r²SCAN run on Sr₂PbS₄ (P2₁/m, #11) finished: calculated electronic band gap = 1.42 eV